Computed values

[r2SCAN] 3C-SiC, Cu_Si center, μ_tot(q = -1) = 2 μB, μ_tot(q = -2) = 1 μB (remark: the spin is unsure; this method missed its lab check): (−/2−) thermodynamic transition level above the valence band edge = 1.68 eV, (−/2−) thermodynamic transition level below the conduction band edge = 0.04 eV
[HSE06] H interstitial at SiO₂/polar Al₀.₂₅Ga₀.₇₅N interfaces, 3.6 Å into amorphous SiO₂ from interface 2, N face (000-1) of Al₀.₂₅Ga₀.₇₅N against SiO₂, bonded to 1 O at charge +1 and to 1 Ga at charge -1 (remark: one site in one model; includes a wider rearrangement of the stack; this method missed its lab check): trap energy E_T − E_V for the +1/-1 transition, with respect to the Al₀.₂₅Ga₀.₇₅N valence band = 3.30 eV, CTL (+1/-1) depth below the Al₀.₂₅Ga₀.₇₅N CBM = 0.42 eV, Fermi level above the amorphous SiO₂ VBM at which charge states +1 and -1 have equal formation energy = 4.15 eV, (+1/-1) charge transition level below the CBM of amorphous SiO₂ = 3.32 eV
[ωB97M-V/SMD//B3LYP-D4] aqueous cleavage of the Ge-Ge bond of GeH2-Ge on an edge of a ten-atom cage cut from germanium and capped with H, as on a (100) face (a cluster model of germanium) by F⁻, direct mechanism with no adduct intermediate, 3 additional explicit waters, etchant concentration 1 mol/L (remark: this method missed its lab check; no saddle was found, so a constrained structure stands in for it): electronic energy of the first transition state relative to the separated reactants (Ge-F forms and Ge-Ge breaks) = 72.2 kJ/mol, electronic energy of the second transition state (formation of the Ge–O bond) with respect to the isolated reactants = 78.8 kJ mol⁻¹
[r²SCAN+rVV10//rev-vdW-DF2] C₂H₆* dissociation to C₂H₅* + H* at the (110) surface of tungsten (remark: not checked against measurements): reaction energy E_rxn, non-interacting separate adsorbates = -1.10 eV
[rev-vdW-DF2] H₂ adsorbed on the mixed aluminum/nickel-terminated (110) face of NiAl already covered with 7.5 iodine atoms per square nanometer, slab cell with a surface area of 0.94 nm² (remark: a rough estimate, and no saddle): energy cost of forcing the molecule through the layer, with respect to the gas = 0.73 eV
[DD-r²SCAN] ZrSiO₄ in I4₁/amd, Y_Zr-P_Si, most stable geometry for each charge state (remark: the supercell may bias an open shell's anisotropy; not checked against measurements): dE_f/dε_∥ ((001) biaxial strain, tension positive, charge state +1, E_F = E_VBM) = -225 meV/%, minimum ∂E_form/∂ε over orientations, uniaxial tension along [100] with lateral relaxation, charge state +1, Fermi level at E_v = -137 meV/%, upper limit over orientations of the formation energy vs. tensile strain slope, uniaxial stress along [100], charge +1, Fermi energy at the valence band edge = -77 meV/%
[RPBE on rescaled rev-vdW-DF2 geometries] Ru(10-10) with subsurface interstitial H, 14.4 H/nm² adlayer (10 per cell), weakest-bound atom placed in its most stable position at most 2.15 Å beneath the surface, all others adsorbed (remark: the same calculation in rev-vdW-DF2 missed its lab check on pure metals): energy referenced to hydrogen adsorbed on the surface = 0.76 eV
[ωB97M-V/SMD//B3LYP-D4] AlCl₂(H₂O)-SbH₂ AlSb cluster at the second transition state of aqueous H₂O₂ oxidation of its Al-Sb bond, 3 further explicit waters, etchant at 1 mol/L, multistep oxidation; at this point: Sb-O forms, Al-Sb breaks, O-O breaks and H transfer: Al(central)–Sb(leaving) Wiberg index = 0.71, IAO-derived charge of the aluminum center = 0.96 e, q_IAO(leaving Sb) = -0.04 e